Computed values

With r2SCAN, we obtain for ordered In0.375Ga0.625P0.25As0.75 (space group No. 160) (at 3 gigapascals) a lattice constant a of 4.026 Å, a lattice constant c of 79.48 Å, a density of 5.377 g/cm³, a mean distance to the nearest neighbour of 2.440 Å, a shortest distance from P to its first shell of neighbours of 2.342 Å and a longest distance from P to its first shell of neighbours of 2.521 Å.

With rVV10, we obtain for SnFBr (space group No. 12) (at 2 gigapascals) (remark: doubtful) a lattice constant a of 5.801 Å, a lattice constant b of 5.801 Å and a change in volume of -6.309 %.